Task: estimate the scalar-relativistic ωB97M-V result for a single gas-phase pair of neutral Se and Xe atoms (lowest state found, impact parameter b = 0, vs. Ecm) (remark: not checked against measurements).
Answer: minimum approach distance at an energy of 1 eV 2.353 angstrom, minimum approach distance at an energy of 3 eV 2.075 angstrom, minimum approach distance at an energy of 10 eV 1.796 angstrom, minimum approach distance at an energy of 30 eV 1.527 angstrom, minimum approach distance at an energy of 100 eV 1.211 angstrom and minimum approach distance at an energy of 300 eV 0.934 angstrom

Task: estimate the scalar-relativistic ωB97M-V result for a single gas-phase pair of neutral K and Se atoms (lowest state found, impact parameter b = 0, vs. Ecm) (remark: not checked against measurements).
Answer: minimum approach distance at an energy of 1 eV 2.008 angstrom, minimum approach distance at an energy of 3 eV 1.880 angstrom, minimum approach distance at an energy of 10 eV 1.631 angstrom, minimum approach distance at an energy of 30 eV 1.340 angstrom, minimum approach distance at an energy of 100 eV 1.045 angstrom and minimum approach distance at an energy of 300 eV 0.775 angstrom

Task: estimate the scalar-relativistic CCSD(T) result for a single gas-phase pair of neutral Cr and In atoms (lowest state found, impact parameter b = 0, vs. Ecm) (remark: not checked against measurements; less sure, as one determinant describes the pair poorly).
Answer: minimum approach distance at an energy of 100 eV 1.104 angstrom

Q: What does scalar-relativistic r2SCAN give for an isolated pair of neutral V and Au atoms (lowest electronic state found, head-on collision, by centre-of-mass energy) (remark: not checked against measurements)?
A: The minimum approach distance at an energy of 300 eV is 0.866 angstrom, the minimum approach distance at an energy of 1000 eV is 0.644 angstrom and the minimum approach distance at an energy of 3000 eV is 0.4613 angstrom.